Computed values

## zirconium diantimonide (ZrSb2) (Pnnm, No. 58)
r2SCAN results
mean Bader effective charge QB of Zr: 1.42 e
mean Bader effective charge QB of Sb: -0.71 e